- (101)-oriented alpha-cristobalite SiO2 with 4.9 Q3 Si-OH surface sites per nm², band of the O-H stretch of OH bonded to Si (one mode per cell) at the reacting site before the step O-Hf(C5H5)(OH)2* + H2O → O-Hf(OH)3* + CpH (earlier: HfCp(NMe2)3 binds at O-H and loses NMe2 as HNMe2, then H2O replaces the grafted group's NMe2 with OH, releasing HNMe2 (twice)), cell covering 1.6 square nanometres: PBEsol (remark: not checked against measurements) infrared intensity (per cell, field normal to the surface) 3.0 km/mol